r²SCAN gives Ge5C7 (Cm) a unit-cell parameter a of 13.46 Å, a b-axis lattice constant of 2.853 Å, a unit cell dimension c of 7.811 Å, a density of 5.032 g/cm³, a ⟨d_NN⟩ of 1.757 Å and a conventional unit-cell parameter β of 100.4 deg. r²SCAN predicts that HfTa3C4 (C2/m) has a unit-cell parameter a of 10.57 Å, a b-axis lattice constant of 3.184 Å, a unit cell dimension c of 5.513 Å, a density of 13.99 g/cm³, a ⟨d_NN⟩ of 2.237 Å and a conventional unit-cell parameter β of 100.0 deg.